Simulation summary

Calculations on a surface Ti atom (bonded to 5 N, and to O of the adsorbate; 0.1 Å below the adsorbate-free surface's top heavy atom) beside intact adsorbed H2O2 on bare TiN(100) surface (coverage 0.86 per nm²) with PBEsol ΔSCF on r²SCAN+rVV10 geometries (remark: its lab check passed, but had no case like this; its calibration, in a metal, may not carry over; at best metastable, as a reacted form is lower) yield a Ti 2p3/2 core-level binding energy relative to E_F (calibrated against one experimental peak) of 454.84 eV.
Calculations on a surface Ti atom (bonded to 6 Si, and to O of the adsorbate; level with the adsorbate-free surface's top heavy atom) beside reacted N2O (split into N2 (on Ti) and O (on Si and Ti)) on clean C54 TiSi₂(001) surface (coverage 0.64 per nm²) with r²SCAN ΔSCF on r²SCAN+rVV10 geometries (remark: its lab check passed, but had no case like this; the thin slab distorts; the surface is metastable, as it has a lower form; its calibration, in a metal, may not carry over; other products may be lower) yield a Ti 2p3/2 core-level binding energy relative to E_F (calibrated against one experimental peak) of 454.13 eV.